borophosphosilicate glass with three B and two P to 14 Si (modelled as Si28B6P4O75), reaction B-O + CH3OH → B-OCH3 + H-O of one molecule with one B-O bond, at one 1.36 Å bond picked as typical, with the attacked B bonded to 3 O, and the leaving O to 1 B and 1 Si at an angle of 139° to the bond, at the transition state by r2SCAN+rVV10 (remark: the glass is a bond-switching model) -> Bader charge of the attacked B 2.44 e, Bader charge of the leaving O -1.53 e, Bader charge of the molecule's O -1.33 e, Bader charge of the transferred H 0.65 e
ligand dissociation (Al(CH₃CH(CH₂)CH₃)3F* → Al(CH₃CH(CH₂)CH₃)2F* + CH₃CH(CH₂)CH₃*) on the Al/Ru termination of RuAl(110) by optB88-vdW//rev-vdW-DF2 (remark: this method puts whole depositions too far uphill) -> reaction energy (each species adsorbed separately) -0.83 eV